First-principles data

Compound  System  Theory  Remark  Result
Mo(110) clean surface  reaction AlMe* → Al* + Me* (further dissociation; following AlMe3 → AlMe2* + Me* and then AlMe2* → AlMe* + Me*; the grafted Al is bonded to four Mo of the surface), A = 1.12 nm² per surface cell  RPBE//r²SCAN+rVV10  not checked against measurements  reaction energy into the product at the optimal site identified 0.31 eV
splitting of an adsorbed Si₂ molecule into 2 Si adatoms on Ru(0001)  -  rev-vdW-DF2  not checked against measurements; an adsorbate's atoms are at most weakly bonded to each other  energy change of the surface reaction, each species adsorbed on its own -0.16 eV